Within DFT (r2SCAN), Ti2Re in P-3m1 (partner: Ag(111)) is found to have a r2SCAN work of adhesion to Ag(111) of 2.56 J m⁻², a wetting ratio with the silver (111) surface calculated using the r²SCAN meta-GGA of 1.41 and a r2SCAN interface energy with Ag(111) of 0.87 J m⁻².

Ti2TaO2N in Amm2 (partner: Ag(111), face: (0 1 0)) was studied in DFT (r2SCAN), where its r2SCAN work of adhesion to Ag(111) equals 0.98 J m⁻², its wetting ratio with the silver (111) surface calculated using the r²SCAN meta-GGA equals 0.54 and its r2SCAN interface energy with Ag(111) equals 1.97 J m⁻².